gas-phase reaction W(CO)3 → W(CO)2 + CO
functional: a collision-limit estimate on r²SCAN-D4//PBE0-D3(BJ)
remark: not checked against measurements
log10 of the upper limit to the high-pressure-limit rate constant (s⁻¹) at 200 °C: -13.2
log10 of the upper limit to the high-pressure-limit rate constant (s⁻¹) at 300 °C: -7.7
log10 of the upper limit to the high-pressure-limit rate constant (s⁻¹) at 400 °C: -3.7

Y$_{2}$CuGe$_{6}$ (space group #38), r2SCAN cell and atomic positions, with c > a > b
functional: LAK + Boltzmann transport with a constant mean free path
remark: the same calculation in r2SCAN missed its lab check
295 K Hall concentration (unsigned, from the mean Hall coefficient): 0.811 ×10²² cm⁻³
Hall mobility per nm of mean free path at 295 K: 2.99 cm²/(V s)

amorphous InGaZnO4 of low density (4.75 g/cm³), O atom (bonded to 2 Ga and 1 Zn; 3.11 Å from the defect) at interstitial H (charge +1; as a hydroxyl; nearest metals Ga at 2.4 Å, Zn at 2.5 Å, Zn at 2.7 Å, Zn at 2.7 Å and Zn at 3.2 Å)
functional: LAK on r²SCAN geometries
remark: such values missed their lab check; a learned potential made the glass
¹⁷O quadrupole coupling constant (C_Q): 4.45 MHz

free-standing β-Ga$_{2}$O$_{3}$ (100) slab (C2/m phase) with 3 cation layers, pristine surface, indexed using lattice parameters 12.2, 3.0 and 5.8 Å
functional: one-shot HSE06 on r²SCAN+rVV10 orbitals and geometries
remark: not checked against measurements; the k-mesh can miss a band edge
electron affinity from the bulk band edge for the surface with the higher vacuum level: 6.10 eV
electron affinity from the bulk CBM at the surface with the lower vacuum level: 4.05 eV

atomic F adsorbed on hydroxylated hexagonal La2O3(0001), with 10.0 OH per nm², coverage of 0.83 × 10¹⁴ cm⁻²
functional: r²SCAN+rVV10
remark: one of several forms of this termination; the surface is metastable, as it has a lower form
Bader net charge on the adsorbed molecule or its fragments: -0.82 e
ΔE$_{vac}$ on adsorption: 0.65 eV
absolute Hirshfeld spin moment of the adsorbate: 0.00 μB

the gas-phase reaction Si(CH3)2(N(CH3)2)2 + Si(O)(OSiH3)3 → Si(CH2)(CH3)(N(CH3)2)2 + Si(OH)(OSiH3)3, second reactant: a molecular model of a non-bridging oxygen, which is an Si-O radical; surface modeled: silica
functional: ωB97X-D3(BJ)
molar activation entropy from infinitely separated reactants along the doublet reaction path at 1 bar and 298 K: -235.5 J/(mol K)
ZPVE term in the enthalpy barrier for the doublet channel with respect to infinitely separated reactants: 0.1 kJ/mol

dinickel silicide (space group #62), V_Si–F complex, F adjacent to 10 Ni
functional: DFT (r2SCAN)
remark: not checked against measurements
interstitial F–vacancy binding energy without zero-point correction (positive = attractive): 2.08 eV
vacancy trapping energy of interstitial fluorine with zero-point correction (positive when trapping is favorable): 2.11 eV

hydrogenated amorphous silicon carbonitride (a-SiCN:H, 21 at.% H, Si$_{46}$N$_{32}$C$_{26}$H$_{28}$ cell), one HF molecule, lowest-energy interstitial site of one cell, centre 2.07 Å from the nearest pristine host atom, shortest contact with the host H···N 1.44 Å, static configuration
functional: r²SCAN+rVV10
remark: the glass is a bond-switching model; for the intact gas, which may also react with the glass
net molecular charge (Bader): -0.13 e
bond length r of the molecule: 1.046 angstrom
max. atomic displ. (host atoms): 0.10 angstrom
deformation energy of the glass: 0.10 eV

4H-SiC (space group P63mc), vacancy of C next to a vacancy of Si, 4H polytype, charge -3, spin 1/2, on the hexagonal site of C and the quasi-cubic site of Si, about Cs symmetry, nucleus: Si with 3 C at 1.90 to 1.95 Å, 3.06 Å from the atom with the most spin, mean of 2 alike
functional: PBEsol on HSE06 geometries
integrated spin magnetization in the atom's Voronoi volume: 0.097 electrons

gaseous Ru(allyl)(CO)2, name: (allyl)dicarbonylruthenium
functional: ωB97X-D3(BJ)
distance from the Ru centre to the nearest ligand C atom: 1.904 angstrom
maximum Ru–C distance (central atom to ligand): 2.211 angstrom
C-Ru-C bond angle: 97 deg
C-Ru-allyl angle: 132 degrees

scandium-doped wurtzite GaN (33.3% of cation sites) with dopants only in alternate basal planes, free of stress, Ga$_{32}$Sc$_{16}$N$_{48}$ per cell, coherent 180° polarization switching through the hexagonal layered form
functional: DFT (r2SCAN)
remark: the same calculation in r2SCAN+rVV10 missed its lab check; real films switch at far lower fields
E$_{c}$,int from the path's maximum slope, forward direction: 25.4 MV/cm
homogeneous-switching coercive field from the path's steepest slope, backward: 25.4 MV/cm

oxidation by H$_{2}$O$_{2}$(aq) combined with F⁻ of the germanium-silicon bond in the Ge(SiH$_{3}$)(OH)$_{2}$-SiH$_{3}$ cluster used to model SiGe, 3 additional explicit water molecules, 1 M preassociated etchant, stepwise oxidation
functional: ωB97M-V/C-PCM//B3LYP-D4
remark: this method missed its lab check; ωB97M-V's barriers for Ge and SiGe are far above those from measured etch rates
Gibbs free energy of activation ΔG‡ at 25 °C for the greatest climb from the reactants or any previously reached minimum: 70.2 kJ/mol
log₁₀(k$_{TST}$/s⁻¹) per bond (25 °C, [preassociated etchant] = 1 M): 0.5

reaction AlCpI2* → AlCpI* + I* on Al/Sc-terminated Al3Sc(111)
functional: harmonic transition-state theory on optB88-vdW//rev-vdW-DF2
remark: the same calculation in rev-vdW-DF2 missed its lab check on barriers
log10(k$_{f}$/s⁻¹) at 200 °C: 11.4
log10(k$_{f}$/s⁻¹) at 300 °C: 11.6
log10(k$_{f}$/s⁻¹) at 400 °C: 11.7
log10 of the reverse rate coefficient in s⁻¹ per surface site at 300 °C, for unit coverages of the reacting species: 10.9
log10 of the reactive sticking coefficient at 300 °C: 0.0

the aqueous cleavage of the Si-N bond of SiF3-NHSiH3 (a cluster model of silicon nitride) by HF with acetic acid, 3 further explicit waters, etchant at 1 mol/L, its parts already together, associative path
functional: PBE0-D3(BJ)/SMD//B3LYP-D4
remark: this method missed its lab check
free energy of the pre-reaction complex with respect to the isolated reactants at 25 °C: 21.5 kJ/mol
G(TS1) − G(separated reactants) for Si–F bond formation with H transfer at 25 °C: 34.3 kJ/mol
G(first intermediate, adduct) − G(separated reactants) at 25 °C: 3.4 kJ/mol
relative Gibbs energy of TS2 (2 H transfers, 25 °C, separated reactants = 0): 6.8 kJ/mol
relative Gibbs energy of the adduct INT2 (25 °C, separated reactants as zero): -19.1 kJ/mol
G$_{rel}$ of the 3rd TS (Si-O bond-forming step, T = 25 °C, zero at separated reactants): -8.2 kJ/mol

ZnTe (space group F-43m), interstitial N, with the pure elements as reservoirs
functional: r²SCAN+rVV10 with HSE06 band edges
remark: a lower state may be missing; not checked against measurements
formation energy for E$_{F}$ in the middle of the band gap: 3.26 eV
lowest-formation-energy charge state at midgap: -1 e

Si(SiH$_{3}$)(NH$_{2}$)(OH)-SiH$_{3}$ dissolved in water, reactant, before attack at the bond written as a dash
functional: B3LYP-D4/C-PCM
r(Si–Si_leaving): 2.347 angstrom